Simulation summary

PBEsol run on GaAl₂Sb₃ (P31m) finished: volume = 29 Å³/atom
PBEsol run on RhCo3Al4 (P4/mmm) finished: density of states within about 0.2 eV of the Fermi level = 0.483 states/eV per atom, shear modulus (Hill average) = 115.3 GPa, Young's modulus (Hill average) = 289.7 GPa, elastic constant C11 = 303.5 GPa, elastic constant C12 = 155.2 GPa, elastic constant C13 = 134.4 GPa
r2SCAN run on PbHg₄Se₅ (I4̄m2) finished: energy of formation = -0.3 eV/atom
PBEsol run on ZnIn₄P₄Se (R3m) finished: volume = 25 Å³/atom
r2SCAN+D3(BJ) run on PNO2F6 (C2/m), at 1 GPa finished: volume = 11 Å³/atom
PBEsol+SOC run on MnAl₂Pd₉ (P3̄m1) (remark: doubtful: it includes the strain energy of another functional's geometry) finished: energy of mixing from MnPd3 and AlPd3 in the Pm-3m structure = 1.187 meV/atom
PBEsol+DMFT run on VZnAl2 (I-4m2) finished: calculated band gap = 0.0 eV
PBEsol+DMFT run on YFe₂SiP (I4mm) finished: largest lasting moment of a d shell in the paramagnet = 0.176 μB, largest instantaneous moment of a d shell = 1.664 μB, mass enhancement of the quasiparticles = 1.277
TPSS run on ordered TiGa₀.₅Al₁.₅ (Cmmm) finished: calculated band gap = 0.0 eV
r2SCAN run on BiCuSeO (P4/nmm), -1.5% biaxial strain parallel to (001) finished: lowest optical phonon at the zone centre (negative if imaginary) = 48.74 cm⁻¹
r2SCAN+D3(BJ)-ATM run on KScSe₂ (R3̄m), same cell size and shape as KScS₂ (remark: without LO-TO splitting) finished: top optical phonon = 318 cm-1
PET-OMat-S (machine-learned potential) run on BaSrAlGe (Amm2) (remark: without LO-TO splitting) finished: top optical phonon = 247 cm-1